Compound, Symmetry, Case, Method, Remark, Result
amorphous In-Ga-Zn oxide (In:Ga:Zn = 2:3:1), -, "O atom (bonded to 1 In and 3 Ga; to 3 Ga without the defect; 2.70 Å from the defect) at an O vacancy holding one H (charge -1; as H on metal; the missing O was bonded to 2 In and 2 Ga; nearest metals In at 1.6 Å, In at 2.1 Å, Ga at 2.2 Å, Ga at 2.3 Å and Zn at 3.4 Å)", HSE06 on r2SCAN geometries, "such values missed their lab check; a learned potential made the glass; metals trap two of the electrons, and in HSE06 such forms are almost never as stable as charge +1", C_Q (e²qQ/h) of ¹⁷O 3.62 MHz
HfZrO4, Pc, "Sb on Hf's site, net spin 1 μB at charge -2 and 0 μB at charge -3, in a metastable form at charge -3", r2SCAN, one charge is never the lowest (negative U); the same atoms are lower as another defect; from an extrapolated curve; such values missed their lab check, "reorganization energy in charge state -3, from the optimized geometry of charge state -2 1.32 eV; Huang-Rhys parameter for charge state -3, from the relaxed geometry of charge state -2 53"
the reaction SiCl3I* → SiCl3* + I* on Si-terminated Mo5Si3(110), -, -, harmonic transition-state theory on r2SCAN+rVV10//rev-vdW-DF2, the same calculation in rev-vdW-DF2 missed its lab check on barriers, "200 °C forward rate constant, log10(k/s⁻¹) 9.1; 300 °C forward rate constant, log10(k/s⁻¹) 9.7; 400 °C forward rate constant, log10(k/s⁻¹) 10.2; log10 of the reverse rate constant in s⁻¹ at 300 °C, per site at unit coverages -6.2; log10 of the reactive sticking probability at 300 °C -1.6"
interstitial O in amorphous InGaZnO4 (cooled at 3 K/ps), -, "at a site where it rests at charge 0 as a peroxide ion, with O bonded to Ga at 2.01 Å, In at 2.19 Å, In at 2.30 Å, and O bonded to Zn at 1.96 Å, In at 2.42 Å", HSE06 (relaxed in HSE06), "a learned potential made the glass; not checked against measurements, and a related check on crystals missed; the RPA puts such levels lower in energy; one site in one model", (0/2-) level's depth below the conduction band minimum 0.93 eV
GaP (F-43m) at 6.25% C occupancy of the P site (1.5×10²¹ C atoms per cm³), -, "non-SOC calculation, ordered array of neutral impurities, host at its undoped r2SCAN lattice constants", TASK on r2SCAN geometries, the same calculation in HSE06 missed its lab check, rigid-band m*_opt of the dopant-free host at matched hole concentration 0.461 m_e; rigid-band unscreened plasma energy of the pristine host at equal hole density 2.15 eV
ferroelectric lithium niobate, -, Au incorporated on the Li sublattice, G0W0 from r2SCAN + r2SCAN relaxation energies, "spin-orbit coupling matters here, and is left out; less sure for a partly filled d or f shell; the host's gap is unsure; not converged with the cell's size; not checked against measurements", (2+/0) level relative to the valence band maximum 2.42 eV
interstitial H near the interface of amorphous SiO2 on β-Ga2O3(-201), -, "0.1 Å into the β-Ga2O3 from interface 2, bonded to 1 O at charge +1, bonded to 1 Ga at charge -1", HSE06, one site in one model, "total spin moment in charge state +1 0.00 μB; shortest bond distance from the H atom, to a neighbouring O, charge state +1 0.962 Å; IAO charge of the H atom, charge state +1 0.42 e"
gas-phase dissociation Ni(dmae)2⁻ → Ni(dmae) + dmae⁻, -, dmae: 2-dimethylaminoethoxo, ωB97M-V//ωB97X-D3(BJ), not checked against measurements, dissociation energy at 0 K 2.83 eV
hydrogenated a-SiC containing 42 atom % H (Si40C44H60 supercell), -, "reaction Si-H + H2S → Si-SH + H2 of one molecule with one Si-H bond, at one 1.48 Å bond picked as typical, with the attacked Si bonded to 1 H, 1 C and 2 Si, and the leaving H to 1 Si, in the product", r2SCAN+rVV10, the glass is a bond-switching model, distance from the molecule-derived S to the attacked Si site 2.17 Å
one Ti atom occupying the Si lattice site 0.7 Å below the Si/Ti-terminated (210) face of TiSi, -, axes b < c < a, r2SCAN+rVV10 on rescaled rev-vdW-DF2 geometries, the same calculation in rev-vdW-DF2 missed its lab check on pure metals, E_f(Ti_Si) with respect to solid Ti and Si 2.65 eV; energy of segregation from the corresponding site 5.0 Å deep to this site (negative if favorable) -0.21 eV
"aqueous H2O2 oxidation, with HF participating, of the Ge–Si bond in a cluster mimicking SiGe (Ge(SiH3)2(OH)-SiH3)", -, "multi-step oxidation pathway, 3 extra explicit waters, 1 mol L⁻¹ pre-associated etchant", r2SCAN-D4/SMD//B3LYP-D4, this method missed its lab check, "G_rel of the reactant complex (RC) at 25 °C, with the infinitely separated reactants set to zero 12.3 kJ mol⁻¹; ΔG_TS1 relative to the sum of the isolated reactants (Si–F bond making, T = 25 °C) 66.3 kJ mol⁻¹; free energy of INT1 (bond still intact) relative to isolated reactants at 25 °C 40.5 kJ mol⁻¹; ΔG(isolated reactants → transition state 2) for cleavage of the Ge–Si bond at 25 °C 61.1 kJ mol⁻¹; Gibbs free energy of the second intermediate (bond cleaved, nothing in its place) relative to the separated reactants at 25 °C 33.1 kJ mol⁻¹; Gibbs energy of the third transition state relative to the separated reactants (Ge-O forms, O-O breaks and 3 H transfers, 25 °C) 48.2 kJ/mol"
4H-silicon carbide, -, "Pt incorporated on the Si sublattice, 4H polytype, charge 0, spin 1, on the hexagonal site of Si, about Cs symmetry, nucleus: C with 3 Si at 1.85 to 1.90 Å and 1 Pt at 2.03 Å, 2.03 Å from the atom with the most spin, mean of 2 alike", PBEsol on HSE06 geometries, the ground state is unsure, isotropic HFCC for ¹³C 2.32 MHz; ¹³C anisotropic hyperfine parameter b (A∥ = a + 2b) 4.19 MHz; net spin within the atom's Voronoi cell 0.136 electrons
α-cristobalite SiO2(101) with a single-silanol density of 4.9 nm⁻², -, "reaction O-H* + Al(OMe)3 → O-Al(OMe)2* + MeOH (first ligand exchange), 1.63 nm² supercell", HSE06-D3(BJ)//r2SCAN+rVV10, -, "lowest unoccupied energy level of the product slab with respect to vacuum, without any gaseous by-product -1.35 eV"
amorphous Ga-Zn oxide (Ga:Zn = 1:1), -, "O atom (bonded to 2 Ga and 1 Zn; 3.25 Å from the defect) at an O vacancy (charge 0; the missing O was bonded to 2 Ga and 1 Zn; nearest metals Ga at 1.4 Å, Zn at 1.8 Å, Ga at 2.0 Å, Zn at 3.1 Å and Zn at 3.2 Å)", r2SCAN, such values missed their lab check; a learned potential made the glass, C_Q (e²qQ/h) of ¹⁷O -3.26 MHz; EFG asymmetry parameter η 0.83
amorphous In-Zn mixed oxide with a molar In-to-Zn ratio of 1:3, -, "Zn atom (bonded to 4 O; 3.44 Å from the defect) at an O vacancy holding one H (charge +1; as H on metal; the missing O was bonded to 1 In and 3 Zn; nearest metals Zn at 2.0 Å, Zn at 2.1 Å, In at 2.4 Å, Zn at 2.8 Å and Zn at 3.4 Å)", LAK on r2SCAN geometries, such values missed their lab check; a learned potential made the glass, ⁶⁷Zn NQCC (C_Q) 10.6 MHz
amorphous Ga-Zn oxide (Ga:Zn = 1:2), -, "Ga atom (bonded to 4 O; 2.44 Å from the defect) at interstitial H (charge +1; as a hydroxyl; nearest metals Ga at 2.3 Å, Zn at 2.4 Å, Ga at 2.4 Å, Ga at 2.6 Å and Zn at 2.7 Å)", HSE06 on r2SCAN geometries, "such values missed their lab check; a learned potential made the glass; the sign means little, as η is near 1", ⁷¹Ga C_Q 13.2 MHz
"OH adsorbed on GaN(10-10), with one OH on each top Ga and one H on each top N", -, "coverage 1.01 per nm², reacted: OH2 (with H from the surface, unbound)", r2SCAN+rVV10, not checked against measurements; other products may be lower, reactive adsorption energy relative to the gas-phase molecule (negative = exothermic) -1.13 eV
bixbyite indium(III) oxide, No. 206, "pair made of Ti incorporated on the In sublattice and Mg incorporated on the In sublattice, charge +1, spin 1/2, on the In site with 6 O at a mean 2.18 Å and the In site with 6 O at a mean 2.19 Å, about C1 symmetry, nucleus: In with 6 O at 2.10 to 2.48 Å, 4.6 Å from the atom with the most spin", HSE06, "a lower, rearranged state exists; the isotropic part lacks core polarization", isotropic hyperfine coupling constant a_iso for ¹¹⁵In -82.7 MHz; axial hyperfine parameter b for indium-115 (with A∥ = a + 2b) 2.67 MHz
O vacancy holding one H in amorphous Sn-Zn oxide (Sn:Zn = 1:1), -, site mean, DD-PBE0, "a learned potential made the glass; not checked against measurements; some of its traps are shallow in r2SCAN, and may ionise in a larger cell", "(1+/1-) level's depth below the conduction band minimum -0.18 eV; E_CBM − ε(+1/-1), with any energy-lowering hop made in each charge state -0.42 eV"
β-silicon nitride, -, "pair made of the O interstitial and Hf incorporated on the Si sublattice, charge -1, spin 1/2, about C1 symmetry, nucleus: Si with 4 N at 1.70 to 1.74 Å, 2.98 Å from the atom with the most spin", r2SCAN on HSE06 geometries, this charge is never the stable one, net spin within the atom's Voronoi cell 0.007 electrons
θ-CuAl2(001) (Al-terminated)/α-quartz SiO2(0001) (O-terminated) CSL interface with Co in place of Cu, -, "substitutional on Cu (2.2 Å from the interface plane, one solute per 1.08 nm²), 3:5 commensurate cells, misorientation 15°, SiO2 strains 3.5% and -0.4%", r2SCAN, "not checked against measurements; an idealized interface, with no sites tried inside the SiO2; the partner has distorted", E_seg relative to a substitutional site in bulk CuAl2 (negative if bound) -0.44 eV
zircon-type hafnium silicate, -, "pair made of the H interstitial and Y incorporated on the Hf sublattice, minimum-energy configuration at every charge state", DD-r2SCAN, not checked against measurements, "(1+/0) level relative to the valence band maximum 0.70 eV; pressure coefficient of ε(+1/0) − E_V -9 meV/GPa; shift per unit pressure of the (+1/0) trap depth measured from the conduction band edge, E_C − E_T 33 meV/GPa"
nickel, No. 225, "crystal surface cut parallel to the (3 -1 1) plane, off-cut from (100), not reconstructed", PBEsol, not checked against measurements, γ_surf 2.73 J/m²
reaction Ni(CH2CHCH2)(Cp)* → Ni(cyclo[CCHCHCHCH])(CH2CHCH2)* + H* on Ni/Si-terminated NiSi(111) precovered with 4.3 I per nm², -, surface cell area 1.16 nm², harmonic transition-state theory on rev-vdW-DF2, "this method missed its lab check on clean surfaces' barriers; the barrier may be too high, as the path starts above the reactants' lowest state; the layer rearranges into a higher form than its reference, and a lower one may exist; any barrier to entering the layer is left out; may be too fast, as any rise to the separated fragments isn't counted", "log10 of the reactive sticking probability at 300 °C, assuming no blocking by the layer -4.8"